Simulation summary

formula & system & theory & remark & energy of the 0/-1 transition level relative to the valence-band edge of Si0.5Ge0.5 [eV] & energy of the 0/-2 transition level relative to the valence-band edge of Si0.5Ge0.5 [eV] & energy of the -1/-2 transition level relative to the valence-band edge of Si0.5Ge0.5 [eV] \\
\hline
missing O atom near the interface of SiO2 on a relaxed Si0.5Ge0.5(001) substrate & 0.0 Å from interface 1 in a-SiO2, coordinated by 2 Si & HISS & one site in one model; one charge is only metastable; the same calculation in HSE06 missed its lab check & 3.79 & 2.68 & 1.56 \\